First-principles data

HSEsol predicts that the (101) surface of Rb2TeBr6 (space group I4/m) (12.4 Å film) has a calculated direct band gap of 3.003 eV.
HISS+SOC gives the (11-20) surface of Pb3CdS2Se2 (space group R-3m) (8.3 Å film) a calculated direct band gap of 2.034 eV.